Calculations on Zn on Zr's site in monoclinic ZrO2 (P21/c) (net spin 1 μB at charge -1 and 0 μB at charge -2) with DD-r2SCAN (remark: one charge is never the lowest (negative U); the host also self-traps holes; such values missed their lab check) yield a vertical emission energy for radiative capture of a hole by the defect in charge state -2 of 0.33 eV and a vertical absorption energy for exciting a valence band electron to the defect at charge -1 of 2.96 eV. Calculations on a boron vacancy in hexagonal BN (net spin 1 μB at charge 0 and 2 μB at charge -1) with HISS (remark: may be a broken-symmetry spin state; such values missed their lab check) yield a vertical optical emission energy, conduction band to defect, charge 0 before capture of 3.39 eV, a vertical optical transition energy for electron ionization at q = -1 of 4.40 eV, a vertical emission energy for radiative capture of a hole by the defect in charge state -1 of 1.86 eV and a vertical absorption energy for exciting a valence band electron to the defect at charge 0 of 2.87 eV. Calculations on a carbon substitutional on oxygen adjacent to an oxygen vacancy in baddeleyite-type HfO2 (on the O site with 4 Hf neighbours at a mean 2.20 Å and the O site with 3 Hf neighbours at a mean 2.08 Å, net spin 0 μB at charge +2 and 1 μB at charge +1, in a metastable form at charge +2) with HISS (remark: one charge is never the lowest (negative U); a lower electronic state was found; such values missed their lab check) yield a vertical optical emission energy, conduction band to defect, charge +2 before capture of 0.72 eV and a vertical optical transition energy for electron ionization at q = +1 of 5.84 eV. With DD-r2SCAN, we obtain for an iron substitutional on yttrium in cubic Y2O3 (Ia-3, #206) (on the Y site with 6 O neighbours at a mean 2.28 Å, net spin 4 μB at charge +1 and 5 μB at charge 0) (remark: the host also self-traps holes; such values missed their lab check) a vertical emission energy for radiative capture of a hole by the defect in charge state 0 of 0.24 eV and a vertical absorption energy for exciting a valence band electron to the defect at charge +1 of 2.53 eV. With DD-r2SCAN, we obtain for a nickel substitutional on lanthanum in hexagonal La2O3 (P-3m1, #164) (net spin 2 μB at charge -1 and 1 μB at charge -2, in a metastable form at charge -1) (remark: it has rearranged away from the named sites; the host also self-traps holes; such values missed their lab check) a vertical emission energy for radiative capture of a hole by the defect in charge state -2 of 2.82 eV and a vertical absorption energy for exciting a valence band electron to the defect at charge -1 of 5.30 eV. Calculations on a gallium substitutional on silicon adjacent to a silicon vacancy in 4H-SiC (on the hexagonal site of Si and the hexagonal site of Si, net spin 1 μB at charge 0 and 2 μB at charge -1, in a metastable form at charge -1) with DD-r2SCAN (remark: the same atoms are lower as another defect; may be a broken-symmetry spin state; the spin is unsure; the pair isn't bound at some charges; such values missed their lab check) yield a vertical optical emission energy, conduction band to defect, charge 0 before capture of 2.43 eV, a vertical optical transition energy for electron ionization at q = -1 of 3.01 eV, a vertical emission energy for radiative capture of a hole by the defect in charge state -1 of 0.49 eV and a vertical absorption energy for exciting a valence band electron to the defect at charge 0 of 1.07 eV. With DD-r2SCAN, we obtain for an iron substitutional on gallium adjacent to a gallium vacancy in α-GaN (net spin 5 μB at charge -1 and 6 μB at charge -2) (remark: may be a broken-symmetry spin state; the spin is unsure; such values missed their lab check) a vertical optical emission energy, conduction band to defect, charge -1 before capture of 1.11 eV, a vertical optical transition energy for electron ionization at q = -2 of 2.10 eV, a vertical emission energy for radiative capture of a hole by the defect in charge state -2 of 1.59 eV and a vertical absorption energy for exciting a valence band electron to the defect at charge -1 of 2.58 eV. With DD-r2SCAN, we obtain for a zinc substitutional on titanium in anatase TiO2 (I41/amd, #141) (net spin 2 μB at charge +2 and 1 μB at charge +1) (remark: the same atoms are lower as another defect; such values missed their lab check) a vertical optical emission energy, conduction band to defect, charge +2 before capture of 1.72 eV.